First-principles data

Q: What does optB88-vdW//rev-vdW-DF2 give for the reaction Ru(Me-amd)2(CO)2* → Ru(Me-amd)(CO)2* + Me-amd* on Ru(10-15) precovered with 1.8 Me-amd per nm² (1.69 nm² cell, Me-amd: N,N'-dimethylacetamidinate) (remark: the same calculation in rev-vdW-DF2 missed its lab check on clean surfaces' barriers; the barrier may be far too high, as the path may not begin at the reactant's lowest pose; it binds differently on the clean surface)?
A: The ΔETS relative to the clean surface (gas-phase reference for both) is 1.76 eV.